Calculated properties

Within LDA, Al2TaNbO8 in Imm2 (remark: doubtful: it includes the strain energy of another functional's geometry) is found to have an E$_{mix}$ (ref. AlNbO$_{4}$ and AlTaO$_{4}$, both I41md) of 0.169 meV/atom.